Calculated properties

When the metathesis reaction NbF5 + TiCl4 → NbClF4 + TiCl3F in the gas phase is calculated with ωB97M-V//ωB97X-D3(BJ) (remark: not checked against measurements), the molar reaction enthalpy Δ_rH at T = 298 K is 3.8 kJ mol⁻¹, the ΔG_r at 1 bar and 100 °C is -3.7 kJ mol⁻¹, the ΔG_r at 1 bar and 200 °C is -5.8 kJ mol⁻¹, the ΔG_r at 1 bar and 300 °C is -7.9 kJ mol⁻¹ and the ΔG_r at 1 bar and 400 °C is -10.0 kJ mol⁻¹.